third transition state in the aqueous cleavage of the Si-N bond of Si(OSiH3)2(NH2)-NHSiH3 (a cluster model of silicon oxynitride) by water (helped by NH3), 3 further explicit waters, etchant at 1 mol/L, associative path; at this point: H transfer by ωB97M-V/SMD//B3LYP-D4 => Wiberg bond order (WBO) of the silicon–nitrogen bond to the leaving group 0.76, net atomic charge of the silicon centre from intrinsic atomic orbitals 1.78 e, IAO atomic charge on the departing N atom -1.17 e
second transition-state structure of Si-N bond rupture in aqueous Si(NH₂)(OH)₂-N(SiH₃)₂ (Si₃N₄ cluster) by HF with added HCl, 3 further explicit waters, etchant at 1 mol/L, its parts already together, associative path; at this point: H transfer by ωB97M-V/SMD//B3LYP-D4 => Wiberg bond order (WBO) of the silicon–nitrogen bond to the leaving group 0.59, net atomic charge of the silicon centre from intrinsic atomic orbitals 1.86 e, IAO atomic charge on the departing N atom -1.21 e
sixth transition state in the aqueous cleavage of the Si-N bond of Si(NH2)2(OH)-NH2 (a cluster model of silicon nitride) by HF with H3PO4, 3 further explicit waters, etchant at 1 mol/L, its parts already together, associative path; at this point: Si-N breaks by ωB97M-V/SMD//B3LYP-D4 => Wiberg bond order (WBO) of the silicon–nitrogen bond to the leaving group 0.08, net atomic charge of the silicon centre from intrinsic atomic orbitals 1.90 e, IAO atomic charge on the departing N atom -0.85 e
the third transition state in the aqueous cleavage of the Si-N bond of Si(NHSiH3)F2-NHSiH3 (a cluster model of silicon nitride) by H2F3⁻, 3 further explicit waters, etchant at 1 mol/L, associative path; at this point: Si-F forms and H transfer by ωB97M-V/SMD//B3LYP-D4 => Wiberg bond order (WBO) of the silicon–nitrogen bond to the leaving group 0.71, net atomic charge of the silicon centre from intrinsic atomic orbitals 1.93 e, IAO atomic charge on the departing N atom -1.20 e, Wiberg bond index (WBI) for the incipient Si–F bond 0.12
second transition state in the aqueous cleavage of the Si-N bond of Si(NHSiH3)2(NH2)-NH2 (a cluster model of silicon nitride) by F⁻ with NH4⁺, 3 further explicit waters, etchant at 1 mol/L, its parts already together, associative path; at this point: Si-N breaks by ωB97M-V/SMD//B3LYP-D4 => Wiberg bond order (WBO) of the silicon–nitrogen bond to the leaving group 0.12, net atomic charge of the silicon centre from intrinsic atomic orbitals 1.81 e, IAO atomic charge on the departing N atom -0.84 e
fourth intermediate in the aqueous cleavage of the Si-N bond of Si(OSiH3)2(NH2)-NHSiH3 (a cluster model of silicon oxynitride) by HF with H3PO4, 3 further explicit waters, etchant at 1 mol/L, its parts already together, associative path; at this point: adduct by ωB97M-V/SMD//B3LYP-D4 => Wiberg bond order (WBO) of the silicon–nitrogen bond to the leaving group 0.46, net atomic charge of the silicon centre from intrinsic atomic orbitals 1.91 e, IAO atomic charge on the departing N atom -0.94 e, Wiberg index of the Si–F bond just formed 0.59
first intermediate on the aqueous Si–N cleavage pathway for NH₃-assisted water attack on the silicon nitride cluster Si(OH)₂F-NHSiH₃, 3 further explicit waters, etchant at 1 mol/L, associative path; at this point: adduct by ωB97M-V/SMD//B3LYP-D4 => Wiberg bond order (WBO) of the silicon–nitrogen bond to the leaving group 0.75, net atomic charge of the silicon centre from intrinsic atomic orbitals 1.86 e, IAO atomic charge on the departing N atom -1.19 e
fourth transition state (TS4) of OH⁻ attack on the Si-N bond of the silicon nitride model cluster SiF₃-N(SiH₃)₂ in water, 6 further explicit waters, etchant at 1 mol/L, associative path; at this point: Si-N breaks by ωB97M-V/SMD//B3LYP-D4 => Wiberg bond order (WBO) of the silicon–nitrogen bond to the leaving group 0.16, net atomic charge of the silicon centre from intrinsic atomic orbitals 1.95 e, IAO atomic charge on the departing N atom -1.14 e
intermediate in the aqueous cleavage of the Si-N bond of Si(SiH3)3-NHSiH3 (a cluster model of silicon-rich nitride) by HF2⁻, 3 further explicit waters, etchant at 1 mol/L, associative path; at this point: adduct by ωB97M-V/SMD//B3LYP-D4 => Wiberg bond order (WBO) of the silicon–nitrogen bond to the leaving group 0.32, net atomic charge of the silicon centre from intrinsic atomic orbitals 0.51 e, IAO atomic charge on the departing N atom -0.98 e, Wiberg index of the Si–F bond just formed 0.42
transition state of the first step of aqueous silicon–nitrogen bond cleavage by H₃PO₄ in the silicon nitride model compound Si(NH₂)₂(OH)–NHSiH₃, 1 further explicit water, etchant at 1 mol/L, associative path; at this point: Si-O forms and H transfer by ωB97M-V/SMD//B3LYP-D4 (remark: the vibrations don't confirm a saddle) => Wiberg bond order (WBO) of the silicon–nitrogen bond to the leaving group 0.84, net atomic charge of the silicon centre from intrinsic atomic orbitals 1.84 e, IAO atomic charge on the departing N atom -1.19 e
second transition state in the aqueous cleavage of the Si-N bond of Si(SiH3)3-NHSiH3 (a cluster model of silicon-rich nitride) by OH⁻, 3 further explicit waters, etchant at 1 mol/L, associative path; at this point: Si-N breaks and H transfer by ωB97M-V/SMD//B3LYP-D4 => Wiberg bond order (WBO) of the silicon–nitrogen bond to the leaving group 0.40, net atomic charge of the silicon centre from intrinsic atomic orbitals 0.50 e, IAO atomic charge on the departing N atom -1.05 e